GaB3P2Sb2 [Cmm2] by DFT (PBEsol) => elastic Debye temperature 488.1 K
calcium pyrovanadate [#12] by DFT (PBEsol) => elastic Debye temperature 429.2 K
Pt₂RhSc [#123] by hybrid DFT (HSE06) => elastic Debye temperature 371.5 K
NbNaS₃ [#148] by SOGGA11 => elastic Debye temperature 269.5 K
CuRh₂Mg₃ [#65] by DFT (PBEsol) => elastic Debye temperature 406.0 K
Sc₃C₂ [#167] by PET-OMat-S (machine-learned potential) => elastic Debye temperature 562.1 K
Sr2Zn2Al [Immm] by DFT (PBEsol) => elastic Debye temperature 255.8 K
Ba2AgCuS4 [P4/mmm] by DFT (PBEsol) => elastic Debye temperature 272.1 K
Cd2TiSe2S2 [Fmm2] by DFT (PBEsol) => elastic Debye temperature 178.0 K
CaCuBiTe3 [P21/m] by DFT (PBEsol) => elastic Debye temperature 155.4 K
HfLaBa₂O₆ [#12] by DFT (PBEsol) => elastic Debye temperature 326.4 K
AlAgSiS₄ [#82] by DFT (r2SCAN) => elastic Debye temperature 318.5 K